compound & symmetry & case & theory & work function [eV] \\
\hline
HfSnS2Se2 & P2/m & sheet, 2 layers & PBE+D3(BJ) & 6.05 \\
Ag & - & (0001) film, ~14 Å thick, outermost Ag replaced by Cu & vdW-DF-C09 & 4.32 \\